BiSnIn, (100) film, approx. thickness 9 Å, Hg instead of the outermost In by vdW-DF => density of states within about 0.2 eV of the Fermi level 0.438 states/eV per atom
Au5AgSb (space group P4/mmm), neutral Au vacancy (10-fold site), 28-atom cell, from the pure elements by DFT (r2SCAN) => defect formation energy 0.33 eV
NbMnFeAl (space group F-43m), (110) surface, 6.2 Å film by DFT (PBEsol) => mean distance to the nearest neighbour 2.487 Å, distance between the film's outermost nuclei 4.380 Å, shortest distance between two atoms 2.420 Å
Nb2Pt (space group P4/nmm) by MACE-MPA-0 (machine-learned potential) => bulk modulus 205 GPa
CoFe3Ti12 (space group C2/m) by MACE-MPA-0 (machine-learned potential) => transverse speed of sound in a polycrystal 3.130 km/s, elastic Debye temperature 425.9 K
A15 Mo3Ge (space group Pm-3n), point defect In_Ge, 1/8 substitution by DFT (r2SCAN) (remark: doubtful: the average over energy may be far from the value at the Fermi level itself, and can even change the other way) => density of states within about 0.4 eV of the Fermi level 0.489 states/eV per atom
CuPdLa2Ge2 (space group P-6m2), (11-20) surface plane, film 8.6 angstroms in thickness by DFT (r2SCAN) => density of states within about 0.2 eV of the Fermi level 0.806 states/eV per atom
Ge (space group P43212), Ag substituting for Ge (site 1 of 2), 1 in 48 by DFT (PBEsol) => substitution energy 1.62 eV
CuNiRu (space group P3m1) by r²SCAN+rVV10 => density of states within about 0.4 eV of the Fermi level 1.122 states/eV per atom
MoSc5N6 (space group C2/m) by r²SCAN+D3(BJ)-ATM => density of states within about 0.4 eV of the Fermi level 0.379 states/eV per atom
CdPb3S2Se2 (space group R3m), point defect As_S (next to 3 Cd and 3 Pb), 1/8 substitution by AM05 (remark: doubtful: the moment doesn't fit the electron count, so bands are partly filled on this k-mesh) => net spin moment of the cell 0.816 μB, largest spin moment on one atom 0.119 μB
CsAlH2 (space group Cmcm), (100) surface, 11.9 Å film by r²SCAN+SOC => computed band gap 0.68 eV
Al3Mn4 (space group I4/mmm), (001) surface plane, film 10.4 angstroms in thickness by DFT (PBEsol) => mean distance to the nearest neighbour 2.418 Å, distance between the film's outermost nuclei 8.556 Å, shortest distance between two atoms 2.369 Å
Zn6Pt3Ba2 (space group P31m), point defect H_i^{0}, 33-atom simulation cell by BEEF-vdW => density of states within about 0.4 eV of the Fermi level 0.367 states/eV per atom
AlGaNiRu (space group Pmmm), point defect Sn_Al, 25% Sn-doped by DFT (PBEsol) => density of states within about 0.4 eV of the Fermi level 0.402 states/eV per atom
Sn3GaIn2Ag2 (space group C222) by DFT (r2SCAN) => density 7.759 g/cm³, mean distance to the nearest neighbour 3.088 Å, mean distance from In to its 12 nearest neighbours 3.211 Å, mean distance from Ga to its 12 nearest neighbours 3.181 Å
Co3Al4 (space group C2/m) by DFT-LDA => density of states within about 0.4 eV of the Fermi level 0.717 states/eV per atom
MgCo4Ge6 (space group I-42m), (001) surface, 12.9 Å film by hybrid DFT (HSE06) => computed band gap 0.00 eV
VCu3Se4 (space group P-43m), point defect H_i^{0}, 32-atom simulation cell by DFT (PBEsol) => largest shift of a host atom 0.187 Å
B4 ZnO, point defect Pt_Zn, 1/18 substitution by N12 (remark: doubtful: it includes the strain energy of another functional's geometry) => substitution energy 5.53 eV
Ta3NbV (space group C2/m), (100) surface, 6.6 Å film by DFT (PBEsol) => work function 3.85 eV
Pu2Pt2In (space group P4/mbm) by DFT (PBEsol) (remark: not the ground state) => net moment 2.07 μB per atom
BaFe2Si2 (space group I4/mmm), (101) surface, 11.4 Å film by DFT-LDA (remark: doubtful: it includes the strain energy of another functional's geometry) => surface energy 1.88 J/m²
VMg2I6 (space group C2/m), sheet, number of layers: 2 by EV93 (remark: doubtful) => hole mass (harmonic mean over directions) 3.464 m_e